Simulation summary

[r2SCAN meta-GGA] YZnGaO₄ (C2/m, No. 12): formation enthalpy = -2.59 eV atom⁻¹
[r2SCAN meta-GGA] CuCrSnSe₄ (Imma, No. 74): formation enthalpy = -0.58 eV atom⁻¹
[r2SCAN+rVV10] Mg₂HfAs (Pmm2, No. 25): formation enthalpy = -0.52 eV atom⁻¹
[r2SCAN meta-GGA] AlB₈ (P-3m1, No. 164): formation enthalpy = 0.26 eV atom⁻¹